| formula | case | functional | remark | core-level Zr 3d5/2 binding-energy shift (relative to the substrate's own line) [eV] |
|---|---|---|---|---|
| bare monoclinic ZrO2(-111) | surface Zr atom (bonded to 6 O and H; 0.9 Å below the adsorbate-free surface's top heavy atom) beside intact adsorbed SiH3(NiPr2), coverage 0.75 per nm² | PBEsol ΔSCF on r2SCAN+rVV10 geometries | its lab check passed, but had no case like this; less sure for a transition metal in a compound | -0.40 |